Calculated properties

GdFe<sub>2</sub>Ni<sub>3</sub> intermetallic (space group P6/mmm) | DFT (r2SCAN) | formation energy per atom -0.19 eV atom⁻¹